With r²SCAN, we obtain for tetragonal Be<sub>2</sub>Si<sub>2</sub>C<sub>3</sub> (P-4m2, tetragonal) a calculated direct band gap of 0.85 eV.